| Formula | Space group | Case | Functional | Remark | Relative energy taking the Cm atomic ordering with 48% unlike-species pairs as zero [meV atom⁻¹] |
|---|---|---|---|---|---|
| In2Ga5As7 | Cm | Cm-ordered, unlike-pair fraction 33% | HSE06 | doubtful: it includes the strain energy of another functional's geometry | 1.720 |